formula & space group & case & method & remark & heat of solution of bulk lithium at the Hf-rich limit [eV] & heat of solution of bulk lithium at the C-rich limit [eV] \\
\hline
HfC & Fm-3m & Li on Hf's site, rich limits set by the pure elements or spontaneous vacancies, ignoring other compounds & optB86b-vdW on r2SCAN geometries & not checked against measurements & 5.43 & 4.02 \\